DFT results

- trigonal C$_8$Si$_5$Ta$_3$ (P3m1), N$_{\mathrm{C}}$ (site 3 of 8), 12.5% N doping: rSCAN density of states within about 0.4 eV of the Fermi level 0.303 states/eV per atom
- eta-carbide-type Cu$_2$OTi$_4$, Ag$_{\mathrm{Cu}}$, site fraction 1/8: GGA-PBEsol lattice constant a 11.36 Å, mean distance from the doped site to its 12 nearest neighbours 2.746 Å, change in volume per atom 1.591 %
- orthorhombic Ga$_2$Pd$_3$SnSr$_3$ (Amm2): PET-OMAD-S (machine-learned potential) shear modulus (Hill average) 23.79 GPa, Young's modulus (Hill average) 63.26 GPa, highest zone-centre vibration of the computed cell 169.3 cm⁻¹, energy of mixing from SrPdGa and SrPdSn in the P-62m structure 7.215 meV/atom, Poisson's ratio (Hill average) 0.330, longitudinal speed of sound in a polycrystal 3.660 km/s
- orthorhombic AlO$_6$Sc$_3$ (Cmc2$_1$), S$_{\mathrm{O}}$ (site 2 of 4), 4.17% S doping: HSE theoretical widest gap near the Fermi level 5.408 eV, theoretical gap between filled and empty levels 5.408 eV